Crystal; Theory; Remark; Adatom–Pt bond length (shortest) at the lowest-barrier diffusion transition state [Å]; Adatom z coordinate at the saddle point of the easiest hop, with the clean surface's topmost atom at z = 0 [Å]; Atoms-in-molecules (AIM) charge at the saddle point of the minimum-barrier hop [e]; Adatom local spin magnetic moment, magnitude, by Hirshfeld analysis at the saddle of the minimum-barrier hop [Bohr magnetons]
single Cu atom adsorbed on the Pt(111) surface at 1/4 ML O coverage; r²SCAN+rVV10; "the program warned about an electronic state; the added element's arrangement is assumed"; 2.42; 0.77; 0.45; 0.00